First-principles data

Q: What does r²SCAN give for w-AlN with 6.25% O on the anion sublattice and 2.08% compensating vacancies on the cation sublattice ((0001) film at -2% biaxial strain, Al47N45O3 cell, single domain) (remark: the same calculation in r2SCAN+rVV10 missed its lab check)?
A: The clamped-film piezoelectric coefficient d33,f along the film normal is 2.62 pm/V.

Task: estimate the LDA result for polar Pca2₁ HfO₂ containing Gd on 6.25% of cation sites together with compensating O-site vacancies on 1.56% of O sites ((001) film with εxx = εyy = +1% in the film plane, one quasirandom Hf₃₀Gd₂O₆₃ supercell, monodomain, index 1 for the long axis, index 3 for the polarization direction relative to fluorite) (remark: not checked against measurements).
Answer: clamped-film piezoelectric coefficient d33,f along the film normal -4.67 pm/V

Task: estimate the LDA result for Y/Nb co-substituted Pca2₁ ZrO₂ (Y on 6.25% of cation sites, Nb on 6.25% of cation sites) ((001) film with εxx = εyy = +2% in the film plane, one quasirandom Zr₂₈Y₂Nb₂O₆₄ supercell, monodomain, index 1 for the long axis, index 3 for the polarization direction relative to fluorite) (remark: not checked against measurements).
Answer: clamped-film piezoelectric coefficient d33,f along the film normal -7.37 pm/V

Task: estimate the LDA result for polar o-Hf₀.₅Zr₀.₅O₂ with 12.5% of the cations replaced by Ce ((001) film with εxx = εyy = -2% in the film plane, one quasirandom Hf₁₄Zr₁₄Ce₄O₆₄ supercell, monodomain, index 1 for the long axis, index 3 for the polarization direction relative to fluorite) (remark: not checked against measurements).
Answer: clamped-film piezoelectric coefficient d33,f along the film normal -2.50 pm/V

Task: estimate the r2SCAN+rVV10 result for polar orthorhombic (Pca21) HfO2 with Y on 6.25% of the cation sites and compensating vacancies on 1.56% of the O sites ((111) film at +3% biaxial strain, one quasi-random Hf30Y2O63 cell, single domain, axis 1 the long one and 3 along the polarization as counted from fluorite) (remark: not checked against measurements; functionals disagree widely).
Answer: clamped-film piezoelectric coefficient d33,f along the film normal 0.95 pm/V

Task: estimate the GGA-PBEsol result for w-Al₀.₇₅Sc₀.₂₅N:Ga with Ga at 8.33% of cation sites ((0001) film, εxx = εyy = -1%, single SQS cell (Al₃₂Sc₁₂Ga₄N₄₈), single ferroelectric domain) (remark: the same calculation in r2SCAN+rVV10 missed its lab check).
Answer: clamped-film piezoelectric coefficient d33,f along the film normal 7.32 pm/V

Task: estimate the GGA-PBEsol result for polar orthorhombic (Pca21) Hf0.5Zr0.5O2 with Si on 6.25% of the cation sites ((111) film at -1% biaxial strain, one quasi-random Hf15Zr15Si2O64 cell, single domain, axis 1 the long one and 3 along the polarization as counted from fluorite) (remark: not checked against measurements).
Answer: clamped-film piezoelectric coefficient d33,f along the film normal -4.65 pm/V

Task: estimate the GGA-PBEsol result for wurtzite AlN with La on 16.7% of the cation sites, with the dopants filling adjacent basal planes in turn (stress-free, Al40La8N48 cell, single domain) (remark: the same calculation in r2SCAN+rVV10 missed its lab check).
Answer: effective d33,f of a film clamped by its substrate, along c 5.69 pm/V